the Ca1 In7 Pd2(100) surface [I4/mmm] (t_film = 4.6 Å) was studied in r²SCAN, where its mean distance to the nearest neighbour equals 2.814 Å, its distance between the film's outermost nuclei equals 3.385 Å and its shortest distance between two atoms equals 2.687 Å.
Within r²SCAN, the (010) surface of YScMn2CSi2 [Cm] (9.2 Å film) is found to have a mean distance to the nearest neighbour of 2.151 Å, a distance between the film's outermost nuclei of 7.638 Å and a shortest distance between two atoms of 1.824 Å.
The (110) surface of USb [Pm-3m] (15.6 Å film) was studied in PBEsol, where its mean distance to the nearest neighbour equals 3.133 Å, its distance between the film's outermost nuclei equals 13.40 Å and its shortest distance between two atoms equals 3.050 Å.
the Ru5 Y1 Zr4(110) surface [P4/mmm] (t_film = 6.9 Å) was studied in r²SCAN, where its mean distance to the nearest neighbour equals 2.748 Å, its distance between the film's outermost nuclei equals 5.139 Å and its shortest distance between two atoms equals 2.643 Å.
Within HSE06, the Mg2 O4 Si1(010) surface [Fddd] (t_film = 4.7 Å) is found to have a mean distance to the nearest neighbour of 1.726 Å, a distance between the film's outermost nuclei of 4.136 Å and a shortest distance between two atoms of 1.592 Å.
the Ge1 Sb1 Y2(001) surface [Cmcm] (t_film = 4.1 Å) was studied in r²SCAN, where its mean distance to the nearest neighbour equals 2.846 Å, its distance between the film's outermost nuclei equals 2.819 Å and its shortest distance between two atoms equals 2.595 Å.
A (100) slab of Al2 Hf1 Ti2 (thickness ≈ 7 Å, indices referred to the ordered cell, Ga substituted for the outermost Al) was studied in PBEsol, where its mean distance to the nearest neighbour equals 2.672 Å, its height between the outermost atoms equals 5.996 Å and its distance from a replaced site to the nearest atom of the rest of the film equals 2.588 Å.
The (110) surface of V3W5 [P4/mmm] (4.4 Å film) was studied in r²SCAN, where its mean distance to the nearest neighbour equals 2.534 Å, its distance between the film's outermost nuclei equals 2.069 Å and its shortest distance between two atoms equals 2.512 Å.
A (010) slab of Ca1 Te3 Y2 (thickness ~9 Å, Sr replacing the outermost Ca atoms) was studied in PBEsol, where its mean distance to the nearest neighbour equals 2.991 Å, its height between the outermost atoms equals 6.636 Å and its distance from a replaced site to the nearest atom of the rest of the film equals 3.123 Å.
The (010) surface of Ti4MoBi [C2/m] (5.1 Å film) was studied in r²SCAN, where its mean distance to the nearest neighbour equals 2.674 Å, its distance between the film's outermost nuclei equals 4.350 Å and its shortest distance between two atoms equals 2.561 Å.
the Rh2 Ru1(112̄0) surface [P3̄m1] (t_film = 5.3 Å) was studied in r²SCAN, where its mean distance to the nearest neighbour equals 2.535 Å, its distance between the film's outermost nuclei equals 3.796 Å and its shortest distance between two atoms equals 2.531 Å.
Within PBEsol, a (001) slab of Au5 Ga2 Zn2 (thickness ≈ 10 Å, indices referred to the ordered cell, Cu substituted for the outermost Au) is found to have a mean distance to the nearest neighbour of 2.503 Å, a height between the outermost atoms of 8.372 Å and a distance from a replaced site to the nearest atom of the rest of the film of 2.417 Å.
The (100) surface of CsTlCu2Cl4 [I222] (7.4 Å film) was studied in r²SCAN, where its mean distance to the nearest neighbour equals 2.417 Å, its distance between the film's outermost nuclei equals 6.277 Å and its shortest distance between two atoms equals 2.109 Å.
Within r²SCAN, the (10-10) surface of Nb2RuAl3 [P63/mmc] (4.5 Å film) is found to have a mean distance to the nearest neighbour of 2.489 Å, a distance between the film's outermost nuclei of 2.878 Å and a shortest distance between two atoms of 2.462 Å.
the Hf4 In1 Mg1 N2(112̄0) surface [P6̄m2] (t_film = 4.8 Å) was studied in r²SCAN, where its mean distance to the nearest neighbour equals 2.353 Å, its distance between the film's outermost nuclei equals 3.312 Å and its shortest distance between two atoms equals 2.059 Å.
A (112̄0) slab of Bi1 Ga4 In1 (thickness ~7 Å, Sn replacing the outermost Ga atoms) was studied in PBEsol, where its mean distance to the nearest neighbour equals 2.909 Å, its height between the outermost atoms equals 5.759 Å and its distance from a replaced site to the nearest atom of the rest of the film equals 2.843 Å.
The (101) surface of Ta3W2Ru [P4/mmm] (12.1 Å film) was studied in r²SCAN, where its mean distance to the nearest neighbour equals 2.679 Å, its distance between the film's outermost nuclei equals 10.80 Å and its shortest distance between two atoms equals 2.565 Å.
the Cu1 La1 Rh1 Zn1(112̄0) surface [R3m] (t_film = 4.3 Å) was studied in r²SCAN, where its mean distance to the nearest neighbour equals 2.548 Å, its distance between the film's outermost nuclei equals 2.554 Å and its shortest distance between two atoms equals 2.436 Å.
Within r²SCAN, the (101) surface of CuAl5 [P4/mmm] (5.4 Å film) is found to have a mean distance to the nearest neighbour of 2.624 Å, a distance between the film's outermost nuclei of 4.509 Å and a shortest distance between two atoms of 2.516 Å.
A (101̄1) slab of Ge2 O6 Zr1 (thickness ≈ 12 Å, indices referred to the ordered cell, Se substituted for the outermost O) was studied in PBEsol, where its mean distance to the nearest neighbour equals 1.905 Å, its height between the outermost atoms equals 13.00 Å and its distance from a replaced site to the nearest atom of the rest of the film equals 2.352 Å.
Within r²SCAN, the Mo1 Ru7(112̄0) surface [P6̄m2] (t_film = 4.1 Å) is found to have a mean distance to the nearest neighbour of 2.469 Å, a distance between the film's outermost nuclei of 2.686 Å and a shortest distance between two atoms of 2.395 Å.
the Ba1 In4 Zn1(110) surface [Cmcm] (t_film = 9.0 Å) was studied in r²SCAN, where its mean distance to the nearest neighbour equals 2.948 Å, its distance between the film's outermost nuclei equals 7.985 Å and its shortest distance between two atoms equals 2.704 Å.
the In2 S1 Te2(100) surface [Imm2] (t_film = 6.5 Å) was studied in HSE06, where its mean distance to the nearest neighbour equals 2.526 Å, its distance between the film's outermost nuclei equals 6.602 Å and its shortest distance between two atoms equals 2.397 Å.
Within HSE06, the La1 O3 Sc1(112̄0) surface [P6̄m2] (t_film = 11.9 Å) is found to have a mean distance to the nearest neighbour of 2.136 Å, a distance between the film's outermost nuclei of 11.60 Å and a shortest distance between two atoms of 1.891 Å.